First-principles data

pseudomorphic Au on bare TiN(100) / RPBE (remark: the same calculation in r2SCAN+rVV10 missed its lab check on wetting) / energy cost per film atom of growing monolayer 1 from strain-free bulk metal (negative when wetting is favoured) 0.23 eV / film growth energy per atom for monolayer 2, referenced to the relaxed bulk metal 0.22 eV / energy per unit area to cover the bare substrate with one monolayer taken from the bulk metal 0.41 J/m^2 / adsorption energy per atom of the first monolayer, free-atom reference (positive = exothermic) 2.23 eV
pseudomorphic Zr on Nb(100) / DFT (PBEsol) (remark: the same calculation in r2SCAN+rVV10 missed its lab check on wetting) / energy cost per film atom of growing monolayer 1 from strain-free bulk metal (negative when wetting is favoured) -0.71 eV / film growth energy per atom for monolayer 2, referenced to the relaxed bulk metal 0.20 eV / film growth energy per atom for monolayer 3, referenced to the relaxed bulk metal 0.02 eV / energy per unit area to cover the bare substrate with one monolayer taken from the bulk metal -1.06 J/m^2 / adsorption energy per atom of the first monolayer, free-atom reference (positive = exothermic) 7.49 eV / overlayer-to-subsurface energy difference per atom, E$_{sub}$ − E$_{surf}$, for the first ML capped by one substrate layer 1.15 eV
pseudomorphic Mo film on Au(100) / r2SCAN+rVV10 (remark: this method missed its lab check on wetting) / energy cost per film atom of growing monolayer 1 from strain-free bulk metal (negative when wetting is favoured) 1.86 eV / film growth energy per atom for monolayer 2, referenced to the relaxed bulk metal -0.13 eV / film growth energy per atom for monolayer 3, referenced to the relaxed bulk metal 0.60 eV / energy per unit area to cover the bare substrate with one monolayer taken from the bulk metal 3.55 J/m^2 / adsorption energy per atom of the first monolayer, free-atom reference (positive = exothermic) 4.12 eV / overlayer-to-subsurface energy difference per atom, E$_{sub}$ − E$_{surf}$, for the first ML capped by one substrate layer -1.17 eV
pseudomorphic V film on monolayer WS$_{2}$ / r2SCAN+rVV10 (remark: this method missed its lab check on wetting) / energy cost per film atom of growing monolayer 1 from strain-free bulk metal (negative when wetting is favoured) 1.78 eV / film growth energy per atom for monolayer 2, referenced to the relaxed bulk metal 0.03 eV / film growth energy per atom for monolayer 3, referenced to the relaxed bulk metal 0.45 eV / energy per unit area to cover the bare substrate with one monolayer taken from the bulk metal 3.28 J/m^2 / adsorption energy per atom of the first monolayer, free-atom reference (positive = exothermic) 3.13 eV